According to DFT (r2SCAN), BaSr₂Be₆Al₃As₉ in #173 has a mass density of 4.30 g/cm^3, an E_hull (compound itself excluded from the hull) of 107 meV per atom and a cohesive energy Ec of 3.71 eV per atom.
According to DFT (r2SCAN), Eu2Y2Se5 in C2/m has a mass density of 5.44 g/cm^3, an E_hull (compound itself excluded from the hull) of 8 meV per atom, a cohesive energy Ec of 5.07 eV per atom and a density of states at the Fermi level of 0.14 per eV per atom.
According to DFT (r2SCAN), Ca₂Cu₅Co₄AuGe₄O₂₄ in #70 has a mass density of 6.70 g/cm^3, an E_hull (compound itself excluded from the hull) of 55 meV per atom and a cohesive energy Ec of 4.65 eV per atom.
At the r²SCAN+U level, Co2MnO3 in Cmc21 shows a mass density of 4.94 g/cm^3.